Computed values

Bi₂TlO₄F (C2/m, #12); r2SCAN+D3(BJ)-ATM; static dielectric constant 38.5
CsMgAuSe₂ (Cmme, #67); DFT-PBEsol; static dielectric constant 10.3